Calculated properties

1. TlSb2Cl7 (P-1, #2): r2SCAN+rVV10 volume per atom 29.0 Å³/atom
2. PbCdGeO5 (C2/c, #15): r2SCAN volume per atom 13.5 Å³/atom